Formula & Symmetry & Functional & Remark & Formation energy referenced to the Pa$\bar{3}$ phases of MgO$_2$ and MgSe$_2$ [meV/atom] \\
\hline
Mg$_4$Se$_3$O$_5$ & R3 & r²SCAN & doubtful: the cell and its end members may not have kept one structure & 123.4 \\